hexagonal Bi4Pd6Sr in P-6m2, #187 was studied in r2SCAN meta-GGA, where its unscreened plasma energy of free electrons equals 4.09 eV, its least unscreened plasma energy over polarisations equals 3.75 eV, its lowest plasmon equals 11.97 eV, its plasmonic quality −ε1/ε2 at 633 nm equals 0.50, its sunlight absorbed by an opaque piece equals 38 % and its daylight through a 10 nm film equals 36 %.
NbVCoPt in Pmmm was studied in r2SCAN meta-GGA, where its unscreened plasma energy of free electrons equals 4.44 eV, its lowest plasmon equals 13.57 eV, its plasmonic quality −ε1/ε2 at 633 nm equals 0.08, its sunlight absorbed by an opaque piece equals 36 %, its daylight through a 10 nm film equals 16 % and its mean interband ε2 from 800 to 2500 nm equals 55.